When Cl on the Se site (next to 2 Mn and 3 Ni) in a sheet of MnCoNiSe$_{3}$ (manganese cobalt nickel selenide) (site fraction 1/18) is calculated with r²SCAN (remark: doubtful), the electron work function is 5.27 eV. We ran TM on PbSnSTe (P21/m) and found that its directionally averaged hole effective mass (harmonic mean) is 0.128 m₀. We ran PBEsol on Sn on the Nb site in Mg$_{2}$ScNbO$_{6}$ (magnesium scandium niobium oxide) (R3, no. 146) (site fraction 1/4) and found that its energy of substitution is 5.97 eV. When the (110) surface of Sc2RuNi (P4/mmm) (9.0 Å film) is calculated with r²SCAN, the electron work function is 3.99 eV. When Ag2 Ca1 Se4 Si1 (I222, no. 23) is calculated with r²SCAN, the directionally averaged hole effective mass (harmonic mean) is 0.334 m₀. We ran LAK on LaPtGe$_{3}$ (lanthanum platinum germanide) (P2/m, no. 10) and found that its density of states N(E) averaged over approximately E$_{F}$ ± 0.4 eV is 0.294 states/eV per atom. When Hg on the Ga site in Sc$_{6}$Ga$_{2}$N (scandium gallium nitride) (Fm$\bar{3}$m, no. 225) (site fraction 1/8) is calculated with PBEsol, the density of states N(E) averaged over approximately E$_{F}$ ± 0.4 eV is 0.806 states/eV per atom. When a (11$\bar{2}$0)-oriented surface of ScInSe$_{2}$ (scandium indium selenide) (R3m, no. 160) (d$_{slab}$ = 9.6 Å) is calculated with r2SCAN+SOC (remark: doubtful: it includes the strain energy of another functional's geometry), the γ$_{surf}$ is 0.50 J/m2. Measurements on bulk ZnSe (F-43m) find a band gap of 2.58 eV (298 K). When a (100)-oriented surface of ZnSe (zinc selenide) (Pmmn, no. 59) (d$_{slab}$ = 4.0 Å) is calculated with HSE03, the calculated bandgap is 3.27 eV. We ran r2SCAN+rVV10 on K6MnTe4 (P63mc) and found that its highest spin moment of any atom is 4.503 μ_B. We ran PBEsol on Ge on the Ni site in ilmenite NiTiO$_{3}$ (R$\bar{3}$, no. 148) (site fraction 1/8) (remark: not the ground state) and found that its energy of substitution is -0.92 eV. We ran PBEsol on a (010)-oriented surface of ScIrO$_{4}$ (scandium iridium oxide) (P2$_{1}$/c, no. 14) (d$_{slab}$ = 7.6 Å) and found that its γ$_{surf}$ is 1.61 J/m2. We ran Stillinger-Weber (force field) on Hg2 S1 Te3 Zn2 (Cm, no. 8) and found that its cell volume per atom is 28.7 Å3/atom. When a neutral Se vacancy (site 1 of 2) in Mo1 Se2 Te6 W3 (P3m1, no. 156) (36-atom cell, μ$_{i}$ = μ$_{i}$(pure element)) is calculated with rev-vdW-DF2, the formation enthalpy is 3.76 eV. When a (010)-oriented surface of Y$_{2}$CrMnO$_{6}$ (yttrium chromium manganese oxide) (P2$_{1}$/c, no. 14) (d$_{slab}$ = 5.6 Å) is calculated with HSE06 (remark: not the ground state), the average nearest-neighbor distance ⟨d$_{NN}$⟩ is 1.949 angstrom, the extent of the slab's atomic coordinates along the surface normal is 4.636 angstrom and the min. internuclear distance is 1.844 angstrom. When the (10-10) surface of Ca3Sn (P63/m) (12.4 Å film) is calculated with r2SCAN+D3(BJ), the density of states N(E) averaged over approximately E$_{F}$ ± 0.2 eV is 0.386 states/eV per atom. When Bi substituting for Te (next to 2 Hf and 1 Zr) in a sheet of HfZrS2Te2 (8.33% Bi) is calculated with HSE06, the calculated maximum bandgap in the neighbourhood of the Fermi energy is 0.523 eV and the calculated gap between the highest occupied and lowest unoccupied levels is 0.000 eV. When the (10-10) surface of Ti2Al (P-62m) (17.3 Å film) is calculated with LDA, the electron work function is 3.44 eV. When P on the Ge site in C1 Ge1 Si12 (R3m, no. 160) (site fraction 1/4) is calculated with r²SCAN, the lattice parameter along the a axis is 3.761 angstrom, the lattice parameter c is 64.60 angstrom, the average distance from the dopant site to its 4 nearest neighbors is 2.325 angstrom and the relative variation of the volume per atom is -0.575 %. When vanadium on the Ta site (next to 12 Co) in Ta$_{3}$RhCo$_{8}$ intermetallic (P2/m, no. 10) (site fraction 1/6) is calculated with HSE06, the density of states N(E) averaged over approximately E$_{F}$ ± 0.4 eV is 0.364 states/eV per atom. We ran PBEsol on Pd on the Rh site (next to 11 Nb and 3 Rh) in Nb$_{13}$Rh$_{3}$ intermetallic (Amm2, no. 38) (site fraction 1/6) and found that its density of states N(E) averaged over approximately E$_{F}$ ± 0.4 eV is 0.842 states/eV per atom. We ran vdW-DF-cx on Au on the Zr site in tetragonal ZrO$_{2}$ (site fraction 1/16) and found that its net spin magnetization integrated over the cell is 1 μ_B and its highest spin moment of any atom is 0.347 μ_B. We ran r2SCAN+D3(BJ) on YSc$_{2}$Pd$_{3}$ intermetallic (P4/mmm, no. 123) and found that its density of states N(E) averaged over approximately E$_{F}$ ± 0.2 eV is 0.585 states/eV per atom. We ran r2SCAN+SOC on P on the N site (next to 2 Hf, 3 Sc and 1 Zr) in Sc$_{4}$Hf$_{3}$ZrN$_{8}$ (scandium hafnium zirconium nitride) (R$\bar{3}$m, no. 166) (site fraction 1/16) (remark: doubtful: it includes the strain energy of another functional's geometry) and found that its energy of substitution is 3.55 eV.